First-principles data

Compound & Symmetry & Theory & DOS within ~0.4 eV of E$_{F}$ [states/eV per atom] & G$_{VRH}$ [GPa] & Polycrystalline Young's modulus (Hill) [GPa] & Highest Γ-point phonon frequency of the simulation cell [cm-1] & ΔH$_{mix}$ relative to MgLaPdSi$_{2}$ (I$\bar{4}$m2) and MgYPdSi$_{2}$ (I$\bar{4}$m2) [meV/atom] & Poisson's ratio (Voigt–Reuss–Hill average) \\
\hline
LaMg$_{2}$Pd$_{2}$Si$_{4}$Y & C222 & HSE06 & 0.203 & 65.22 & 161.2 & 456.3 & 8.920 & 0.235 \\